DFT results

Task: estimate the HISS result for tetragonal Fe$_{2}$ZnGa intermetallic (I4/mmm).
Answer: calculated bandgap 0.00 eV